{"compound": "GaN", "system": "vacancy–Si complex (V_Ga–Si_Ga), charge -2, C1 symmetry, local vibrational mode: the 2nd highest of 6 found about its light atoms, mostly of atoms other than the defect's Si", "method": "HSE06 at r²SCAN's lattice", "remark": "the defect has a further local mode, which wasn't calculated; may lie within the host's longitudinal optical band", "harmonic frequency [cm⁻¹]": 770}
{"compound": "interstitial H near the interface of SiO2 on relaxed Si0.25Ge0.75(001)", "system": "5.7 Å into the amorphous SiO2 from interface 2, bonded to 1 O at charge +1, bonded to 1 Si at charge -1, Fermi level at the VBM of Si0.25Ge0.75, against H2 molecules", "method": "HISS", "remark": "one site in one model; not checked against measurements", "E_form(q = +1) [eV]": 1.43, "E_form(q = 0) [eV]": 2.36}
{"compound": "amorphous In-Ga-Zn oxide (In:Ga:Zn = 2:3:1)", "system": "In atom (neighbours O at 2.06, 2.17, 2.25 and 2.25 Å; nearest metal Zn at 2.94 Å; 3.85 Å from the defect) with the most spin in its sphere at an O vacancy with one H 6.0 Å away (charge 0; as H on metal; the missing O was bonded to 1 In and 2 Ga; the metals nearest to the vacant site are In at 2.0 Å, Zn at 2.2 Å, Ga at 2.5 Å, Ga at 3.0 Å and In at 3.1 Å)", "method": "LAK on r²SCAN geometries", "remark": "a learned potential made the glass; this form is never the stable one in HSE06", "l = 0 component of the spin population in the atom's PAW augmentation sphere [electrons]": 0.145, "p contribution to the atom's net spin in its projector augmented-wave (PAW) sphere [electrons]": 0.092, "d-orbital spin population in the atom's PAW sphere [electrons]": 0.006}
{"compound": "Mg-substituted BAs (F-43m, 1.56% Mg occupancy on the B site, 5.7×10²⁰ cm⁻³)", "system": "periodic dopants in the neutral charge state, lattice vectors of the r2SCAN-relaxed undoped host, spin-orbit effects omitted", "method": "LAK on r²SCAN geometries", "remark": "not checked against measurements", "E_VBM − E_F [eV]": 0.192, "depth of E_F below the CB edge [eV]": 1.743}